Computed values

Q: What does r²SCAN molecular dynamics give for the recoil ejection of MoCl2 from the surface of (110) surface of molybdenum, initially bare, with 7.2 chlorine atoms added per square nanometer (MoCl2 kicked as a unit along the outward surface normal, shared ligands included, bound by 10 Mo-Mo and 4 Cl-Mo bonds, Mo 1.90 Å below the topmost atom, 0.84 nm² supercell, T = 0 K, one 9.827 eV recoil trajectory)?
A: The instantaneous restoring force experienced by the MoCl2 moiety at time 190.78 fs is 0.76 eV/Å and the instantaneous restoring force experienced by the MoCl2 moiety at time 257.76 fs is 0.30 eV/Å.